Computed values

| Crystal | Space group | System | Method | Remark | Result |
|---|---|---|---|---|---|
| NaBe4P3 | R-3m | - | r2SCAN+rVV10 | doubtful: it includes the strain energy of another functional's geometry | formation energy -0.43 eV per atom |
| PbMn2I6 | C2/m | - | PBEsol+SOC | - | largest spin moment on one atom 4.356 μB; largest orbital moment on one atom, in size 0.027 μB |
| GaAlTe3 | Cmc2_1 | - | MACE-MPA-0+D3(BJ) (machine-learned potential) | - | bulk modulus 34 GPa |
| Ta2VPt | P4/mmm | - | r2SCAN+SOC | - | density of states within about 0.2 eV of the Fermi level 0.880 states/eV per atom; mean Fermi velocity 3.342 10⁵ m/s |
| RuSi | Pnma | - | rSCAN | doubtful: it includes the strain energy of another functional's geometry | energy relative to the CsCl type structure 51.66 meV/atom |
| Sn2Ge3 | R3m | - | r2SCAN+SOC | - | density of states within about 0.4 eV of the Fermi level 0.054 states/eV per atom |
| Sc2GeSe | P63/mmc | - | r2SCAN | - | computed band gap 0.00 eV |
| L21 TiMn2Si | - | - | PBEsol+SOC | - | magnetic moment 0.49 μB per atom |
| ScPSe3 | P2_1/m | - | PBEsol | without LO-TO splitting | highest zone-center phonon 349 cm⁻¹ |
| RuZnGaAl | F-43m | - | PBEsol | - | volume 13.8 Å³ per atom |
| Ti8CO | Fm-3m | - | mBEEF | - | density of states within about 0.4 eV of the Fermi level 0.992 states/eV per atom; energy of mixing from Ti4O and Ti4C in the Pm-3m structure -26.98 meV/atom |
| Cu2CdGeSe2Te2 | C2 | - | optB86b-vdW | - | computed band gap 0.00 eV |
| Cs4Au2SbP | Amm2 | - | DD-r2SCANH+SOC | - | computed band gap 1.86 eV |
| LaY3 | Pm-3m | - | PBEsol | - | density of states within about 0.4 eV of the Fermi level 1.513 states/eV per atom; shear modulus (Hill average) 19.56 GPa; Young's modulus (Hill average) 50.22 GPa; highest zone-centre vibration of the computed cell 127.8 cm⁻¹; energy of mixing from La and Y in the Fm-3m structure 11.54 meV/atom; Poisson's ratio (Hill average) 0.284 |
| ScGaN2 | P4/nmm | on the lattice of ScInN2 | M06-SX | - | computed band gap 2.18 eV |
| RuPdO4 | Cmmm | - | r2SCAN | - | density of states within about 0.4 eV of the Fermi level 0.574 states/eV per atom |